Q: What does DFT-PBEsol give for Rb$_2$AuH$_5$ in I4mm, #107 (+2.4% equibiaxial strain in (001)) (remark: without LO-TO splitting)?
A: The top zone-centre optical mode is 2029 1/cm.

Task: estimate the HISS result for La$_2$Ag$_2$Al in Immm, #71 (lattice parameters set to Ca$_2$Ag$_2$Al values).
Answer: theoretical E$_g$ 0.00 eV

Q: What does DD-RSH-CAM give for AgHBrI in Pm?
A: The theoretical E$_g$ is 2.86 eV.

Task: estimate the DFT-PBEsol result for α-Al$_4$SiC$_4$ (uniaxial strain ∥ [11-20]: +2.25%).
Answer: E$_{strained}$ − E$_{unstrained}$ 5.353 meV/atom and σ (uniaxial, tension positive) 6.701 GPa